Calculated properties

With DFT-PBEsol, we obtain for H at the Σ19 (116) symmetric tilt grain boundary about [1-10] in bcc Mo (areal solute density 1/0.61 nm⁻²) (remark: the same calculation in r2SCAN missed its lab check) a segregation energy from an interstitial site in bulk Mo (negative if bound) (most stable site) of -0.94 eV.